The (001) surface of TiSiO4 (P2/c) (8.9 Å film) was studied in DFT-PBE, where its E_vac − E_VBM equals 5.95 eV. The (10-10) surface of Sc2InN3 (P-3m1) (11.1 Å film) was studied in DFT-r2SCAN, where its E_vac − E_VBM equals 3.73 eV. Within DFT-PBEsol, the (110) surface of zinc-blende CdTe (F-43m) (9.2 Å film) is found to have an E_vac − E_VBM of 5.27 eV. In the lab, it shows an ionisation energy of 5.78 eV ((110) face, photothreshold). Within DFT (LDA), a two-dimensional (2D) nanosheet of Si₃C₅ (Cm) (1L) (remark: doubtful) is found to have an E_vac − E_VBM of 5.15 eV.